First-principles data

| formula | system | method | remark | net Ru growth per cycle at 400 °C [atoms/nm²] |
|---|---|---|---|---|
| Ru(acac)3/purge/NH₃/purge/H₂/purge recipe for thermal ALD of Ru on Ru(0001) | doses: 10 Pa for 2 s then 100 Pa for 10 s then 100 Pa for 10 s, with 5 s purges, acac: acetylacetonate | a mean-field microkinetic model on optB88-vdW//rev-vdW-DF2 (worse than guessing on published processes) | this model missed its lab check; the model has no sink for the precursor's carbon, so any that stays limits growth; self-limited growth | 0.90 |